At the LAK on r2SCAN geometries level, a Ga atom (bonded to 4 O; 3.97 Å from the defect) at an O vacancy holding one H (charge -1; as H on metal; the missing O was bonded to 2 Ga and 1 Zn; nearest metals Ga at 1.9 Å, Zn at 2.1 Å, Ga at 2.6 Å, Zn at 3.0 Å and Zn at 3.1 Å) in amorphous Ga-Zn oxide (Ga:Zn = 1:1) (remark: such values missed their lab check; a learned potential made the glass; metals trap two of the electrons) shows a C_Q(⁷¹Ga) of 6.8 MHz.
At the r²SCAN level, an extra Rh atom in amorphous Zr2Al2O7 (charge +1, mean over cells' lowest sites) (remark: this method missed its lab check; a learned potential made the glass) shows a NN distance around Rh of 2.03 Å.
At the LAK on r2SCAN geometries level, an O atom (bonded to 4 In; 3.96 Å from the defect) at interstitial H (charge +1; as a hydroxyl; nearest metals In at 2.6 Å, In at 2.6 Å, In at 2.6 Å, In at 2.8 Å and In at 3.2 Å) in In-Ga-O in the amorphous phase (In:Ga at. ratio 3:1) (remark: such values missed their lab check; a learned potential made the glass; includes a lasting rearrangement of the glass; the sign means little, as η is near 1) shows a ¹⁷O quadrupolar coupling constant C_Q of 1.22 MHz.
According to harmonic transition-state theory on r2SCAN+rVV10//rev-vdW-DF2, the reaction Al(N(CH3)2)(hfac)* → Al(N(CH3)2)* + hfac* on Al/Cu-terminated θ-CuAl2(101) (hfac: hexafluoroacetylacetonate) (remark: the same calculation in rev-vdW-DF2 missed its lab check on barriers; the surface itself rearranges; a much lower path may exist; DFT didn't follow the whole path) has a log₁₀ of the forward rate constant kf (s⁻¹) at 200 °C of -4.8, a log₁₀ of the forward rate constant kf (s⁻¹) at 300 °C of -1.4, a log₁₀ of the forward rate constant kf (s⁻¹) at 400 °C of 1.0 and a log₁₀(k_−1/s⁻¹), reverse step, per site with θ = 1 for each reacting adsorbate, T = 300 °C of 7.6.
According to r2SCAN+rVV10, the band of the bend of OH bonded to two Hf (the lower in wavenumber of 2 such; 2 modes per cell) at the reacting site before the step O-H* + MoOCl4 → O-MoOCl3* + HCl on hydroxylated monoclinic HfO₂(1̄11) with terminal and bridging OH densities of 2.3 and 2.3 nm⁻² respectively (A_cell = 1.3 nm²) (remark: such values missed their lab check in r2SCAN+rVV10; other bonds also changed, which the equation doesn't show) has an intensity-weighted mean harmonic frequency of 936 cm⁻¹ and a vibrational wavenumber in the harmonic approximation with hydrogen exchanged for deuterium of 679 cm⁻¹.
According to r²SCAN, Ti at the symmetric Σ3 (111)[11̄0] tilt GB in body-centered cubic W (substitutional at W site, 2.87 solute atoms/nm²) (remark: the solute's site lies off the boundary plane) has a closest Ti-W approach of 2.88 Å, a Bader charge qB of the Ti impurity of 1.37 e and an expansion normal to the boundary relative to the clean boundary of 0.01 Å.
At the binary-encounter-Bethe (BEB) theory on G0W0 levels//ωB97X-D3(BJ) level, gaseous RuBr2(CO)3 (name: dibromotricarbonylruthenium) (remark: not checked against measurements) shows a σ_max (total electron-impact ionization) of 22.8 Å² and an electron ionization (EI) cross-section peak energy of 74 eV.
According to DD-RSH-CAM, a Na_Cd center in ordered Mg₀.₇₅Cd₀.₂₅Te in P4̄3m (ordered phase of the alloy) (remark: spin-orbit coupling matters here, and is left out; not converged with the cell's size; a lower state may be missing; a charge may not be stable; this method missed its lab check) has a (+1/0) charge transition level above the VBM of 0.42 eV, a (+1/0) charge transition level below the CBM of 2.94 eV, a (0/−1) charge transition level above the VBM of 0.58 eV and a (0/−1) charge transition level below the CBM of 2.77 eV.